Simulation summary

1. Ca4O(PO4)2 (P21), (100) surface, ending in Ca over CaO, 2 O and O, from the bulk band edges: HSE06 electron affinity (EA) -0.40 eV
2. (110) NaGe2VO6 surface (C2/c, #15), top layer GeO, then O, from the bulk band edges: r²SCAN+U electron affinity (EA) 4.04 eV
3. AuV2S4 (Imm2), (031) surface, ending in S over Au, S and V, from the bulk band edges: r²SCAN electron affinity (EA) 5.38 eV
4. YRhO3 (Pnma), (100) surface, ending in 2 O over Y, from the bulk band edges: r²SCAN electron affinity (EA) 3.66 eV